First-principles data

Within DFT (r2SCAN), an O atom (bonded to 3 In and 1 Zn at 1.97 to 2.22 Å) in a-In-Zn-O (cation ratio In:Zn = 1:1) (pristine, quenched model 3) (remark: such values missed their lab check; a learned potential made the glass) is found to have an electric quadrupole coupling constant C_Q of the O-17 nucleus of -1.88 MHz and a η (EFG) of 0.53.

O2(a) → 2 O(a) over Ir(111) predosed with O to 5.8 atoms/nm² (supercell area of 1.03 nm²) was studied in harmonic transition-state theory on r²SCAN+rVV10//rev-vdW-DF2 (remark: the same calculation in rev-vdW-DF2 missed its lab check on clean surfaces' barriers), where its 200 °C forward rate constant, log10(k/s⁻¹) equals 10.8, its 300 °C forward rate constant, log10(k/s⁻¹) equals 11.2, its 400 °C forward rate constant, log10(k/s⁻¹) equals 11.5 and its base-10 logarithm of the per-site reverse rate constant in s⁻¹ at 300 °C and unit coverages equals -6.4.

Within r²SCAN+rVV10 on rev-vdW-DF2 geometries, an ordered monolayer of the sulfonic acid C6H6O3S (R-SO3H → RSO3* + ½ H2, R = phenyl) on bare W(110) substrate (1-molecule cell, 3.54 molecules/nm²) (remark: not checked against measurements) is found to have a reaction energy per molecule relative to the uncoated surface and gas-phase molecules (negative = favorable) of -2.87 eV and a φ (uncoated substrate) of 5.02 eV.

Within hybrid DFT (HSE06), the Ir_Si defect in β-Si3N4 (most stable geometry for each charge state) (remark: not checked against measurements) is found to have a (+/0) defect level above the top of the valence band of 1.60 eV, a pressure coefficient of the (+1/0) charge transition level with respect to the valence band edge of 3 meV/GPa and a pressure derivative of the (+1/0) level depth below the conduction-band minimum of 11 meV/GPa.

the reaction [Ru(H2O)6]²⁺ + C2H8N2 ⇌ [Ru(C2H8N2)(H2O)4]²⁺ + 2 H2O in aqueous solution (ligand, in any protonation state: ethylenediamine) was studied in ωB97M-V/C-PCM//B3LYP-D4 with no outer waters (remark: the same calculation in ωB97M-V/SMD missed its lab check), where its log K for binding at 25 °C equals 24.6.

Within rev-vdW-DF2, surface-bound SiH3 on the (0001) facet of ruthenium (supercell area of 1.02 nm²) (remark: a forced packing, past saturation) is found to have a work function at a coverage of 7.9 per nm² of 4.61 eV and an average Bader charge per adsorbate at a coverage of 7.9 nm⁻² of 0.18 e.

a pseudomorphic V film on Ir(110) was studied in DFT (PBEsol) (remark: the same calculation in r2SCAN+rVV10 missed its lab check on wetting; the program warned about an electronic state), where its average energy per atom to desorb the whole first monolayer as free atoms equals 7.08 eV.

aqueous-phase [In(SO4)2(H2O)4]− (octahedral, singlet, ligand bound by 2 sulfuryl O; ligand, in any protonation state: sulfate) was studied in ωB97M-V/SMD//B3LYP-D4 with no outer waters, where its energy of the highest occupied molecular orbital equals -10.137 eV, its E_LUMO (possibly a diffuse state) equals 0.233 eV, its continuum solvation energy equals -451.1 kJ mol⁻¹ and its μ (center-of-mass origin) equals 22.13 D.

lone hafnium atom on a free-standing one-layer 1T-ZrS2 membrane with two S vacancies, one in each face and as near each other as possible was studied in RPBE on r²SCAN+rVV10 geometries (remark: not checked against measurements; the empty opening is metastable; assumes that the spin changes freely), where its penetration barrier through the sheet from the landing site equals 1.71 eV.

Within r²SCAN+rVV10, the reaction B(C2H5)3(g) → B(C2H5)2* + C2H5* (dissociative adsorption; B(C2H5)2 goes to the N atom and C2H5 to the Ga atom) at two bonded surface atoms (bare Ga and bare N) on clean GaN (10-10) (1.32 nm² supercell) (remark: not checked against measurements) is found to have an energy of adsorption before reaction, with negative values for bound states of -1.64 eV and a reaction energy ΔE, separated reactants → product of -2.73 eV.

The Zr_i defect in monoclinic ZrO2 [#14] (charge +1, spin 1/2, about C1 symmetry, nucleus: Zr with 7 O at 2.06 to 2.33 Å and 1 Zr at 2.57 Å, 2.57 Å from the atom with the most spin) was studied in r²SCAN on HSE06 geometries (remark: hardly checked against measurements for such a metal; the orbital term is left out, and may be large; the isotropic part lacks core polarization; in a test radical the isotropic part was over 25% off the all-electron value), where its axial hyperfine parameter b of ⁹¹Zr (defined by A∥ = a + 2b) equals 2.20 MHz.

Within PBEsol + Boltzmann transport with a constant mean free path, In9 Pt13 [#12] (r2SCAN-relaxed structure, b < c < a) (remark: the same calculation in r2SCAN missed its lab check; the mean Hall coefficient's sign depends on the scattering that is assumed) is found to have a 295 K ordinary Hall coeff. (low field, avg. over directions, − for electrons, + for holes) of -1.53 ×10⁻¹⁰ m³/C.

Within r²SCAN ΔSCF on HSE06 geometries, an N atom (bonded to 4 Ga at 1.89 to 2.17 Å; 1.9 Å from the defect's centre; 1.2 Å into the GaN from the interface at the Ga face (0001) of GaN) at a Ga dangling bond (backed by three N) (charge +1; 1.1 Å into the GaN from the interface at the Ga face (0001) of GaN) in a stack of SiO2 on polar GaN surfaces (remark: atoms' shifts narrowly missed their lab check; one small model of the interface) is found to have a N 1s binding energy minus its average over interior sites of the GaN without the defect of 1.06 eV.

The band of the Si-O stretch of OH bonded to Si (mixed with the motion of the slab's own bonds; the lower in wavenumber of 2 such; 2 modes per cell) at the reacting site before the step O-H* + O-HfCl3* → (O)2HfCl2* + HCl (earlier: HfCl4 binds at O-H and loses Cl as HCl) on amorphous SiO2 surface with 4.1 OH groups per nm² (1.5 nm² surface cell) was studied in r²SCAN+rVV10 (remark: such values missed their lab check in r2SCAN+rVV10; one small patch, and a learned potential made the glass), where its ω_harm (lowest mode of the band) equals 972 cm⁻¹, its highest harmonic normal-mode frequency within the band equals 1001 cm⁻¹, its ω_harm for an E-field along the surface normal equals 986 cm⁻¹ and its ν̃_harm for in-plane polarised light equals 972 cm⁻¹.

the reactant complex of the gas-phase oxidative addition Ir(C2H4)Cp + CH3CH2I → Ir(C2H4)(C2H5)CpI (spin multiplicity 1) was studied in r²SCAN-D4//ωB97X-D3(BJ) (remark: not checked against measurements), where its relative enthalpy at 298 K (vs. separated reactants) equals -103.2 kJ mol⁻¹.

The reaction PH2* → PH* + H* (decomposition of an adsorbed fragment; the group's H moves to a surface Ge atom that is two bonds from its site, and its P atom bonds to a surface Ge atom that is two bonds from its site) at the two atoms of one dimer (Ge-PH2 and Ge-H) on otherwise clean 2×1-reconstructed Ge(001) under an in-plane strain of −1.5% (2.48 nm² supercell) was studied in HSE06-D3(BJ)//r²SCAN+rVV10 (remark: r2SCAN+rVV10 missed its lab check on barriers; a state with two lone dangling bonds may have a lower, spin-polarized form; its electronic state is in doubt; the path was followed in a higher electronic state), where its activation energy equals 1.71 eV and its reverse barrier equals 1.11 eV.

A Cl atom (in Cl3Hf; bonded to Hf) of reacted HfCl4 (split into Cl3Hf (on Co and Si) and Cl (on Co and Si)) on pristine CoSi2(111) terminated by a complete Si–Co–Si triple layer (adsorbed at an areal density of 0.91/nm²) was studied in PBEsol ΔSCF on r²SCAN+rVV10 geometries (remark: its lab check passed, but had no case like this; other products may be lower), where its E_B(Cl 2p3/2) (E_F = 0, calibrated to one experimental line) equals 198.37 eV.

Within r²SCAN+rVV10//rev-vdW-DF2, SiH2Br adsorbed on Mo(110) (remark: the same calculation in rev-vdW-DF2 missed its lab check; some starts fell apart, so it may be short-lived) is found to have a formation energy w.r.t. SiH4(g) + HBr(g) + H2(g) of -3.27 eV.

Within ωB97M-V, the gas-phase reaction Si3H8 → Si2H6 + SiH2 (remark: this method missed its lab check on main-group barriers; the saddle lies below the separated products) is found to have a ΔH‡(298 K), single step of 169.5 kJ mol⁻¹ and a ΔS‡(298 K, 1 bar), single step of 2 J/(mol K).

An O atom (bonded to 1 In and 2 Ga; to 2 In and 1 Ga without the defect; 2.94 Å from the defect) at interstitial H (charge -1; as a hydroxyl; nearest metals Ga at 2.5 Å, Ga at 2.7 Å, In at 2.7 Å, Zn at 2.7 Å and Ga at 2.8 Å) in non-crystalline InGaZnO4 was studied in DFT (r2SCAN) (remark: such values missed their lab check; a learned potential made the glass; it may ionize in a larger cell; metals trap two of the electrons, and in HSE06 such forms are almost never as stable as charge +1; includes a lasting rearrangement of the glass), where its electric quadrupole coupling constant C_Q of the O-17 nucleus equals 4.55 MHz and its η (EFG) equals 0.44.

A Cl atom (bonded to Hf; one of 4 alike) of intact adsorbed HfCl4 on AlN(10-10), with one F on each top Al and one H on each top N (adsorbed at an areal density of 1.08/nm²) was studied in r²SCAN ΔSCF on r²SCAN+rVV10 geometries (remark: not checked against measurements), where its Cl 2p3/2 binding energy shift relative to Cl bonded to Hf in gas-phase HfCl4 equals -1.70 eV, its Cl 2p3/2 XPS shift due to initial-state effects, relative to Hf-bound Cl in HfCl4 vapor equals -0.83 eV and its screening term in ΔE_B(Cl 2p3/2) relative to Hf-bound Cl in HfCl4(g) equals -0.87 eV.

An O atom (neighbours Zn at 2.03 Å (which has 4 O), In at 2.09 Å (5 O), In at 2.12 Å (5 O), In at 2.34 Å (6 O); 2.43 Å from the defect) at an O vacancy (charge +2; the missing O was bonded to 2 In and 2 Zn; nearest metals In at 2.4 Å, Zn at 2.7 Å, In at 2.8 Å, Zn at 3.2 Å and In at 3.6 Å) in non-crystalline In–Ga–Zn oxide with [In]:[Ga]:[Zn] = 2:1:2 (smeared by 1 eV, energy axis anchored to the peak position measured for ZnO) was studied in r²SCAN with half a core hole (remark: not checked against measurements; a learned potential made the glass; includes a lasting rearrangement of the glass), where its O K-edge XANES peak height (absolute cross section, peak 1 of 3) equals 1.14 Mb, its O K-edge XAS intensity at the top of peak 2 of 3 (as a cross section) equals 1.04 Mb and its absolute height of the 3rd of 3 oxygen K-edge absorption peaks equals 0.46 Mb.

an O vacancy near the interface of amorphous SiO2 on amorphous InGaZnO4 (model 2) (3.4 Å into the amorphous InGaZnO4 from interface 2, total charge +1, reaction: H in the O vacancy → the vacancy + H on a nearby anion) was studied in DFT (r2SCAN) (remark: one path at one site in one model; an end point may not be fully relaxed; only H's modes are counted; not checked against measurements), where its ΔE_ZPE‡ (forward, H) equals -0.047 eV, its zero-point energy contribution to the forward reaction barrier for deuterium equals -0.033 eV, its change in reverse barrier height due to zero-point energy, H case equals -0.203 eV, its ΔE_ZPE,rev (D) equals -0.143 eV, its ZPE correction to the reaction energy (H) equals 0.156 eV and its ΔE_ZPE (reaction, D) equals 0.110 eV.

Within rev-vdW-DF2 with spin-orbit coupling, a stack of two identically oriented WSi2N4 monolayers in the AbBcBbA BcCaCcB arrangement (site letters run upward, anions uppercase, doped between two symmetric gate electrodes, Fermi statistics at 300 K, nuclei fixed, step = V_above − V_below with each vacuum potential extrapolated to mid-height between the outermost atoms) (remark: the same calculation in r2SCAN+rVV10 missed its lab check) is found to have a potential step ΔV at 3×10¹³ cm⁻² hole doping of 13.6 mV, a potential step ΔV at 1×10¹³ cm⁻² hole doping of 42.2 mV, a potential step ΔV at 0.3×10¹³ cm⁻² hole doping of 93.5 mV, a potential step at zero carrier density of 139.2 mV, a potential jump when doped with 0.3×10¹³ e⁻/cm² of 84.4 mV and a potential jump when doped with 1×10¹³ e⁻/cm² of 40.4 mV.